First-principles data

| compound | symmetry | case | method | result |
|---|---|---|---|---|
| TaNbN2 | No. 123 | - | GGA-PBE | mean Fermi velocity 8.397 10⁵ m/s |
| zirconium disulfide | No. 29 | +0.75% uniaxial strain along [100] | GGA-PBEsol | longest distance from Zr to its first shell of neighbours 2.677 Å; mean transverse strain -0.268 % |
| GeSi2O6 | No. 21 | - | rigid-ion Morse (force field) | volume 14.9 Å³ per atom |
| Zr8CN7 | C2/m | - | GGA-PBE | density of states within about 0.4 eV of the Fermi level 0.314 states/eV per atom; shear modulus (Hill average) 154.4 GPa; Young's modulus (Hill average) 382.9 GPa |